DFT results

[r²SCAN] Rb₂H₂Te [#15], (010)-oriented surface, 5.9 Å film: ionization potential = 3.36 eV
[HSE] CsAcS₂ [#166], (11-20)-oriented surface, 4.4 Å film: ionization potential = 5.00 eV
[r²SCAN] InAl₂AsSb₂ [#44], (010)-oriented surface, 12.9 Å film: ionization potential = 5.14 eV
[GGA-PBEsol] ordered GaP₀.₅As₀.₅ [#11], (010)-oriented surface, 17.6 Å film: ionization potential = 4.83 eV